Computed values

Crystal & Symmetry & System & Theory & Remark & Result \\
\hline
hydroxylated α-Al₂O₃(0001) slab carrying 15.3 bridging OH groups per square nanometer of surface & - & Si atom (in C2H7NSi; bonded to H and N, and to 2 O of the surface) of the adsorbed product of the step O-H* + O-SiH(NMe2)2* → (O)2SiH(NMe2)* + HNMe2 (earlier: SiH(NMe2)3 binds at O-H and loses NMe2 as HNMe2), surface coverage 0.73 nm⁻² & HSE06 ΔSCF on r2SCAN+rVV10 geometries & not checked against measurements; the product may have lower forms & ΔBE(Si 2p3/2) relative to Si bonded to H and 3 N in gas-phase SiH(NMe2)3 -0.56 eV \\
alpha-gallium nitride & - & nearest-neighbor Mn_Ga–Nᵢ pair, charge +1, spin 2, about Cs symmetry, nucleus: Ga with 4 N at 1.93 to 1.96 Å, 3.22 Å from the atom with the most spin, mean of 2 alike & HSE & a state with opposed spins is lower; not HSE06's ground state & C_Q(⁶⁹Ga) -6.42 MHz; quadrupolar asymmetry parameter η_Q 0.31; site spin magnetisation (Voronoi-cell integration) 0.009 electrons; PAW-sphere s spin population of the atom 0.004 electrons; N_p↑ − N_p↓ in the atom's PAW sphere 0.006 electrons; atomic d spin population ρ_d (PAW sphere) 0.002 electrons \\
pristine AlN (101̄0) facet & - & O atom (in C12H10Co2O6; bonded to C; 2.8 Å above the adsorbate-free surface's top heavy atom) of reacted dicobalt hexacarbonyl tert-butylacetylene (rearranged), surface coverage 0.59 nm⁻² & r2SCAN on r2SCAN+rVV10 geometries & other products may be lower; less sure, as electrons probably drifted into a level that the hole pulls down & final-state Bader charge of O, including the core-hole charge -0.71 e; screening electrons gained by the adsorbate with the core hole (Bader count, which overstates charge transfer) 0.32 \\
clean (110) face of AlAs & - & neutral Bi atom on As's site, 1.36 nm² slab cell & HSE06-D3(BJ)//r2SCAN+rVV10 & r2SCAN+rVV10 missed its lab check & E(top layer) − E(layer 6) -0.78 eV; E_seg (layer 6 → layer 2), negative if favorable -0.09 eV; segregation energy from the sixth atomic layer to the third atomic layer, negative if favourable -0.13 eV; segregation energy from layer 6 to layer 4, negative if favorable -0.03 eV \\
additional N atom in a-TiSi & - & average over structural realizations, tunnelling omitted & PBEsol + harmonic transition-state theory on rescaled r2SCAN geometries and vibrations & not checked against measurements; mostly host atoms move at a saddle, so the prefactor is poor; for H in metallic glasses such barriers are mostly above the measured ones; a learned potential made the glass; may be off by several orders of magnitude & log10 of the diffusion coefficient in m²/s at 25 °C -45.9 \\
ZrO₂(1̄11) (monoclinic, hydroxylated, 4.5 bridging OH/nm²) & - & band of the Zr-O stretch of O bonded to Hf and Zr (mixed with the symmetric Hf-O stretch of O bonded to Hf and Zr; the higher in wavenumber of 2 such; one mode per cell) at the reacting site after the step O-H* + O-HfCl3* → (O)2HfCl2* + HCl (earlier: HfCl4 binds at O-H and loses Cl as HCl), lateral cell size 1.3 nm² & GGA-PBEsol & such values missed their lab check in r2SCAN+rVV10; the product may have lower forms & ω_harm 718 cm^-1 \\
amorphous 1:1:2 indium-gallium-zinc oxide & - & Ga atom (bonded to 4 O; 3.82 Å from the defect) at an O vacancy holding one H (charge +1; as H on metal; the missing O was bonded to 1 In, 1 Ga and 2 Zn; nearest metals Ga at 1.8 Å, Zn at 2.2 Å, In at 2.5 Å, Zn at 2.9 Å and Ga at 3.2 Å) & HSE06 on r2SCAN geometries & such values missed their lab check; a learned potential made the glass & NQCC C_Q for Ga-71 -11.8 MHz \\
O added to a regular Ge-Ge bond near the nitridated GeO₂/Ge(001) interface & - & z = 1.1 Å into Ge, with z = 0 at interface 2 & HISS & one site in one model; a metastable level in HSE06; its rebonding leaves an atom further out short of a bond; the same calculation in HSE06 missed its lab check & +2/+1 trap level above the germanium valence band edge 0.45 eV \\
H_i in a-InGaZnO₄ (quench rate 3 K/ps) & - & realization no. 1 of the 168-atom cell, electron chemical potential at the CBM, atomic reference ½H₂ & HSE & a learned potential made the glass; the activation energy is too high, to judge by measurements; corrected for the glass's own relaxation & ΔE_f(min) + ΔE_m(long-range) for charge state +1 0.32 eV \\
α-In₂Se₃-type AlGaSSe₂ monolayer, atomic planes Se/Al/S/Ga/Se from bottom to top & - & AbCaB form (two octahedral metals, centred middle anion) strained to the polar lattice, vs. polar form with the bottom metal fourfold & r2SCAN+rVV10 & not checked against measurements; the polar form has no barrier to reversal & E − E_polar 401.90 meV per 5-atom cell \\
ZrB2 & P6/mmm & Zn on Zr's site & r²SCAN & not checked against measurements; may not be converged with the cell's size & dissolution energy of Zn with elemental bulk Zn and Zr as reference states 4.65 eV \\
gas-phase dissociative ionization e⁻ + NiH(iPr-amd) → Ni(iPr-amd) + H⁺ + 2 e⁻ & - & iPr-amd: N,N'-diisopropylacetamidinato & PBE0-D3(BJ)//ωB97X-D3(BJ) & not checked against measurements & thermochemical reaction threshold ΔE(0 K) 16.22 eV \\
intermediate of the gas-phase ligand exchange Co(tmeda)Cl2 + AlH(CH3)2 → CoH(tmeda)Cl + Al(CH3)2Cl & - & quartet, with both the old and the new bonds; tmeda: tetramethylethylenediamine & ωB97X-D3(BJ) & - & length of the Co–Cl bond that is cleaved in the reaction 2.47 Å; MBO of the Co–Cl bond that breaks in the reaction 0.39; length of the Al–H bond that is cleaved in the reaction 1.70 Å; MBO of the Al–H bond that breaks in the reaction 0.52; Co-H internuclear distance for the bond formed in going from reactants to products 1.74 Å; Mayer bond order of the new Co–H bond made by the reaction 0.44 \\
amorphous 1:4:1 indium-gallium-zinc oxide & - & O atom (bonded to 1 In and 2 Ga; 2.43 Å from the defect) at an O vacancy (charge +2; the missing O was bonded to 3 Ga; nearest metals Ga at 1.6 Å, Ga at 2.3 Å, Ga at 3.0 Å, Ga at 3.2 Å and Ga at 3.3 Å) & HSE06 on r2SCAN geometries & such values missed their lab check; a learned potential made the glass; includes a lasting rearrangement of the glass; the sign means little, as η is near 1 & ¹⁷O NMR quadrupolar coupling parameter C_Q -6.20 MHz \\
(110) surface of silicon with every outermost atom terminated by a single hydrogen atom & - & etch step (*Si)(*SiH)2Si• + IF5(g) → (*Si)(*SiH)2SiF + IF4(g) (the dangling bond taking F from IF5), periodic slab with a lateral area of 1.25 nm² & rev-vdW-DF2//r2SCAN+rVV10 & r2SCAN+rVV10 missed its lab check on barriers; a state is metallic, and so sensitive to the k-mesh; semilocal DFT tends to lower or remove radicals' barriers & energy barrier for the back reaction from the adsorbed product complex 2.28 eV; overall barrier height (greatest energy of any state above any preceding one, desorption steps included) 0.75 eV \\
HfN (hafnium nitride) & #225 & Fe diffusing by the vacancy mechanism, occupying the N lattice site, associated with a missing N atom & RPBE on r2SCAN geometries & not checked against measurements; activation energies built on it missed their lab check & barrier to long-range 3D migration 2.44 eV; energy of the highest solute–vacancy exchange transition state above the lowest-energy solute–vacancy pair 2.37 eV \\
fragmentation of surface-bound SiH₃CH₃ into surface-bound CH₃ and SiH₃ on silicon-terminated CoSi₂(111) with 16.1 predeposited silicon atoms per square nanometer & - & simulation cell of 1.12 nm² in the surface plane & harmonic transition-state theory on RPBE//rev-vdW-DF2 & the reactant is unbound in this method, so this means little & log10 of the forward rate constant in s⁻¹ at 200 °C -7.1; log10 of the forward rate constant in s⁻¹ at 300 °C -4.0; log10 of the forward rate constant in s⁻¹ at 400 °C -1.8 \\
Mg (magnesium) & #194 & cleavage along the (011̄2) plane & r²SCAN & this method missed its lab check; leaves out plastic flow and lattice trapping & Griffith K_Ic for the least tough crack-front direction 0.308 MPa m^0.5; maximum Griffith mode-I fracture toughness over crack-front directions 0.317 MPa m^0.5 \\
reaction Ru(hfac)2(CO)2* → Ru(CF3C(O)CC(CF3)O)(hfac)(CO)2* + H* on Ru(0001) precovered with 3.8 NH per nm² & - & 1.59 nm² cell, hfac: hexafluoroacetylacetonate & harmonic transition-state theory on rev-vdW-DF2 & this method missed its lab check on clean surfaces' barriers; may be too fast, as any rise to the separated fragments isn't counted & log10 of the forward rate constant in s⁻¹ at 200 °C 4.0; log10 of the forward rate constant in s⁻¹ at 300 °C 5.5; log10 of the forward rate constant in s⁻¹ at 400 °C 6.6 \\
zinc-blende CdTe & F-43m & interstitial H, charge +1, atom: Te with 1 H at 1.67 Å and 3 Cd at 2.93 to 2.94 Å, 1.7 Å from the defect & r²SCAN & - & ground-state q_Bader(Te) -0.09 e; Bader charge difference Δq of Te (defective minus pristine crystal) 0.51 e \\
W(100) without adsorbates & - & one impact of a neutral 25 eV He atom, normal incidence, aim line 1.18 Å off one topmost W and 1.79 Å off a second topmost W, 0 K, frame of greatest force on the projectile & r2SCAN+rVV10 on r2SCAN geometries & not checked against measurements; one trajectory, not a mean & potential energy relative to the slab at rest and the projectile at infinity 20.11 eV \\
β-Si3N4 & P63/m & B on Si's site next to Si on N's site, on the N site with 3 Si neighbours at a mean 1.73 Å, net spin 0 μB at charge 0 and 1 μB at charge -1 & DD-r2SCAN & the same atoms are lower as another defect; one charge is never the lowest (negative U); other motions may carry the capture; such barriers missed their lab check, and real ones can be far lower & Marcus barrier for hole capture in charge state -1 2.10 eV \\
polar orthorhombic (Pca21) HfO₂ with Be on 3.12% of the cation sites and compensating vacancies on 1.56% of the O sites & - & on a (001) polar-phase template at -2% epitaxial strain, in its own energetically favored orientation, one Hf₃₁BeO₆₃ quasirandom configuration & r2SCAN+rVV10 & - & volume per cation 33.16 Å³; σ_∥ (mean in-plane stress, tensile positive) 0.0 GPa \\
pristine (001) facet of C54-type TiSi₂ & - & surface Si atom (bonded to Si and 4 Ti, and to Mo of the adsorbate; 0.1 Å below the adsorbate-free surface's top heavy atom; one of 2 alike) beside intact adsorbed MoCl5, surface coverage 0.64 nm⁻² & RPBE ΔSCF on r2SCAN+rVV10 geometries & its lab check passed, but had no case like this; the thin slab distorts; the surface is metastable, as it has a lower form; at best metastable, as a reacted form is lower & BE(Si 2p3/2) relative to the Fermi edge with single-line experimental calibration 99.27 eV; Si 2p3/2 chemical shift referenced to the substrate's own Si 2p3/2 line 0.20 eV \\